Calculated properties

[hybrid DFT (HSE06)] CsRb₂AsO₄ (space group #121): formation enthalpy = -1.7 eV per atom
[DFT (LDA)] WPtS₃Se (space group #156) (remark: doubtful: it includes the strain energy of another functional's geometry): formation enthalpy = -0.5 eV per atom
[PET-MAD-S 1.6 (machine-learned potential)] Pd2AuSn (space group Pmmm): formation enthalpy = -0.3 eV per atom
[MS1] Co₄NiAl₃ (space group #99) (remark: doubtful: it includes the strain energy of another functional's geometry): formation enthalpy = -0.4 eV per atom
[r²SCAN+D3(BJ)] C₂₈H₃₂HgO₉ (space group #5): formation enthalpy = -0.3 eV per atom
[DFT (r2SCAN)] Nb₂Pt₅Al (space group #47): formation enthalpy = -0.6 eV per atom
[r²SCAN+D3(BJ)] CuZnAlO3 (space group P3m1): formation enthalpy = -1.8 eV per atom
[vdW-DF2] Al₄N₃As (space group #8) (remark: doubtful: it includes the strain energy of another functional's geometry): formation enthalpy = -1.1 eV per atom
[PET-OMat-S (machine-learned potential)] AgCu₂Al₄ (space group #166): formation enthalpy = -0.1 eV per atom
[hybrid DFT (HSE06)] Fe3SnSe2 (space group P63/mmc) (remark: doubtful: it includes the strain energy of another functional's geometry): formation enthalpy = 0.0 eV per atom
[HSE06+D3(BJ)] NbW2S3Se3 (space group P3m1) (remark: doubtful: it includes the strain energy of another functional's geometry): formation enthalpy = -0.9 eV per atom
[DFT (PBEsol)] PdTlSe (space group #12) (remark: doubtful: it relaxed to a cell whose proportions differ from the given one's by over 8%): formation enthalpy = -0.3 eV per atom
[OFR2] ordered In₀.₅Ga₀.₅P₀.₅Sb₀.₅ (space group #160): formation enthalpy = -0.1 eV per atom
[r²SCAN+rVV10] CsZnBi (space group #129) (remark: doubtful: it includes the strain energy of another functional's geometry): formation enthalpy = -0.3 eV per atom
[DFT (r2SCAN)] Li₂CdPbO₄ (space group #10): formation enthalpy = -1.5 eV per atom
[DFT (r2SCAN)] Pb₄HgSe₂Te₃ (space group #107): formation enthalpy = -0.4 eV per atom
[DFT (LDA)] Pt₃SSe₅ (space group #157) (remark: doubtful: it relaxed to a cell whose proportions differ from the given one's by over 8%): formation enthalpy = -0.4 eV per atom
[revTPSS] Sr₂LaNbO₆ (space group #12) (remark: doubtful: it includes the strain energy of another functional's geometry): formation enthalpy = -2.9 eV per atom
[DFT (PBEsol)] SiBi₃O₇ (space group #20): formation enthalpy = -1.6 eV per atom
[vdW-DF2] C₂H₇N₃Se₂ (space group #2) (remark: doubtful: it includes the strain energy of another functional's geometry): formation enthalpy = 0.1 eV per atom
[vdW-DF2] SrPdSe (space group #109): formation enthalpy = -1.2 eV per atom
[optB86b-vdW] C₁₇H₁₀N₅O₈Te₄ (space group #2) (remark: doubtful: it includes the strain energy of another functional's geometry): formation enthalpy = -0.1 eV per atom
[RPA@r²SCAN] Sc2SbSe (space group R-3m) (remark: doubtful: it includes the strain energy of another functional's geometry): formation enthalpy = -1.4 eV per atom
[hybrid DFT (HSE06)] CsZn₄N₂As (space group #123) (remark: doubtful: it includes the strain energy of another functional's geometry): formation enthalpy = 0.1 eV per atom